Calculated properties

At the r2SCAN meta-GGA level, PN2H (space group P2/c) shows a max. phonon frequency of 3495 cm-1, a maximum ωLO(Γ) of 3495 cm-1, a mean phonon frequency of 895 cm-1, a ΘD from the first moment of the phonon DOS of 1716 K, a maximum phonon gap of 2009 cm-1 and a zero-point energy correction of 166.4 meV/atom. At the r2SCAN meta-GGA level, GaRuMoLi (space group F-43m) (at T = 600 K) shows a 3rd-order/2nd-order force ratio in percent for thermal displacements with classical statistics of 17, a 4ph percentage of the scattering rate of heat-carrying modes of 16 and a coherence contribution to lattice thermal conductivity in percent of 2.